Simulation summary

Within r²SCAN, ZrPd5Sn (P4/mmm) is found to have an Im ε_inter at ħω = 3 eV of 15 and an Im ε_inter at ħω = 5 eV of 8.5.
Within r²SCAN, α-neptunium is found to have an Im ε_inter at ħω = 3 eV of 30 and an Im ε_inter at ħω = 5 eV of 16.